With r2SCAN+rVV10, we obtain for the reaction O-H* + GaCl3 → O-GaCl2* + HCl (first ligand exchange) on α-cristobalite SiO2(101) at a hydroxyl coverage of 4.9 nm⁻² (one OH per silanol Si) (1.63 nm² surface cell) a saddle-point distance R(H···Cl) of the bond formed in the reaction of 1.50 Å, a saddle-point distance R(Ga···O) of the bond formed in the reaction of 1.91 Å, a TS bond length of the scissile O-H bond of 1.26 Å, a TS bond length of the scissile Ga-Cl bond of 2.66 Å and a lower bound on the imaginary frequency of the transition state of 400 cm^-1.